Simulation summary

According to r²SCAN, K4ZnOS2 (010) in P21/c has a surface energy γ of 0.27 J/m2.